LAK on r2SCAN geometries run on a-GaZnO (Ga:Zn = 1:2), Zn atom (neighbours O at 1.91, 1.98 and 2.11 Å; nearest metal Ga at 3.05 Å; 2.01 Å from the defect) at an O vacancy (charge +1; the missing O was bonded to 1 Ga and 2 Zn; nearest metals Ga at 1.7 Å, Zn at 2.0 Å, Zn at 2.3 Å, Ga at 3.2 Å and Ga at 3.5 Å) (remark: a learned potential made the glass; this form is never the stable one in HSE06) finished: s contribution to the local spin moment in the PAW sphere = 0.026 electrons, np↑ − np↓ within the atomic PAW sphere = 0.027 electrons, nd↑ − nd↓ in the atom's PAW sphere = 0.010 electrons